gaseous TiF4(AsH3)⁻, doublet, anion of: (arsine)tetrafluorotitanium | ωB97X-D3(BJ) | Hirshfeld spin population on the arsine ligand 0.00